{"compound": "clean (001) face of HfO2 in the monoclinic phase", "system": "surface Hf atom (bonded to 6 O; 0.8 Å below the adsorbate-free surface's top heavy atom) beside intact adsorbed AlMe2(OiPr), adsorption density 0.95 nm⁻²", "method": "HSE06 ΔSCF on r2SCAN+rVV10 geometries", "remark": "its lab check passed, but had no case like this; the surface is metastable, as it has a lower form; at best metastable, as a reacted form is lower; a bond of the surface opens; less sure for a transition metal in a compound", "Hf 4f7/2 binding energy shift relative to the substrate peak [eV]": -0.01}
{"compound": "hydroxylated m-ZrO2(-111) slab with 4.5 bridge-bonded OH per nm² of surface", "system": "Hf atom (in C4H13HfN2O; bonded to 2 N and O, and to 2 O of the surface) of the adsorbed product of the step O-Hf(NMe2)3* + H2O → O-Hf(NMe2)2(OH)* + HNMe2 (earlier: Hf(NMe2)4 binds at O-H and loses NMe2 as HNMe2), adsorption density 0.75 nm⁻²", "method": "HSE06 ΔSCF on r2SCAN+rVV10 geometries", "remark": "not checked against measurements; the product may have lower forms; less sure for a transition metal in a compound", "Hf 4f7/2 core-level binding energy shift relative to hafnium bonded to 4 nitrogen atoms in gas-phase tetrakis(dimethylamido)hafnium [eV]": 0.15}